Calculations on a neutral Zr antisite on the Rh site (Zr_Rh) in Zr4RuRh [P4/mmm, tetragonal] (calculated in a cell of 24 atoms) with HSE06 hybrid DFT yield a density of states within about 0.4 eV of the Fermi level of 0.728 states/eV per atom.